Computed values

Zr3S2Se2Te2 [C2/m, #12]
functional: DFT-LDA
energy of formation: -1.31 eV/atom

Pb3HfZr2O9 [P3m1, #156]
functional: SevenNet-l3i5 (machine-learned potential)
elastic constant C44: 36.66 GPa
Poisson's ratio (Hill average): 0.314
longitudinal speed of sound in a polycrystal: 4.693 km/s
transverse speed of sound in a polycrystal: 2.445 km/s
elastic Debye temperature: 329.7 K

GeBi2SeTe3 [Imm2, #44]
functional: PET-OMat-S (machine-learned potential)
energy of formation: -0.09 eV/atom

InGa2AlAs4 [R3m], -2% uniaxial strain along [0001]
functional: PET-MAD-S 1.6 (machine-learned potential)
energy relative to the unstrained cell: 3.546 meV/atom
uniaxial stress, positive in tension: -2.365 GPa